Computed values

With PBE0-D3(BJ) on r2SCAN+rVV10 geometries, we obtain for one NH3 molecule in hydrogenated amorphous Si network (H12Si108) in which 10% of the atoms are H (at one cell's lowest site, centred 1.62 Å from the nearest atom of the undisturbed glass, closest contact N to Si 1.90 Å) (remark: not checked against measurements; a learned potential made the glass; bonds of the glass change) an incorporation energy E_inc (free-gas reference, negative means bound) of -1.46 eV.
With transition-state theory on optB88-vdW//r2SCAN+rVV10, we obtain for the reaction MoO2Cl2 → MoO2Cl* + Cl* at a full inhibitor layer of trichloro(propyl)silane (bound by Si(nPr)Cl3 → SiC3H7* + 3 Cl*; 2.0 per nm²) on bare Mo(110) surface (1.54 nm² cell, gas at 10 Pa) (remark: not checked against measurements; from a constrained structure, not a true saddle; the inhibitors move aside, over an unknown barrier; the top may be a constrained point on the way into the layer; with estimated vibrations) a log10 of the forward rate constant from the adsorbed state (s⁻¹) at 400 °C of 12.2.